Calculated properties

Compound & Case & Functional & Remark & Mean bond length ⟨r⟩ of the stretching bonds [Å] \\
\hline
α-quartz SiO₂(101̄0), vicinal silanol density 7.6 nm⁻² & band of the antisymmetric Si-C stretch of CH3 bonded to Si (mixed with the rock of CH3 bonded to Si; one mode per cell) at the reacting site after the step O-H* + SiMe3(NMe2) → O-SiMe3* + HNMe2, 1.3 nm² surface cell & GGA-PBEsol & the product may have lower forms & 1.858 \\